{"formula": "alpha-quartz O2Si", "case": "Ge_Si–H_i complex, charge 0, spin 1/2, about C1 symmetry, nucleus: O with 1 Si at 1.62 Å and 1 Ge at 1.80 Å, 1.8 Å from the atom with the most spin", "xc": "r2SCAN on HSE06 geometries", "remark": "this charge is never the stable one; in a test radical the isotropic part was over 25% off the all-electron value", "isotropic ¹⁷O hyperfine coupling a [MHz]": -62.1, "axial ¹⁷O hyperfine coupling b (A∥ = a + 2b) [MHz]": -19.6}
{"formula": "baddeleyite-type HfO2", "case": "P_O, charge +2, spin 1/2, on the O site with 3 Hf at a mean 2.08 Å, about C1 symmetry, nucleus: O with 3 Hf at 2.07 to 2.17 Å and 1 P at 2.36 Å, 2.36 Å from the atom with the most spin", "xc": "PBEsol on HSE06 geometries", "remark": "this charge is never the stable one", "isotropic ¹⁷O hyperfine coupling a [MHz]": -16.6, "axial ¹⁷O hyperfine coupling b (A∥ = a + 2b) [MHz]": -8.69, "quadrupole coupling eQVzz/h of ¹⁷O [MHz]": 1.54, "net spin on the atom (in its Voronoi cell) [electrons]": 0.058}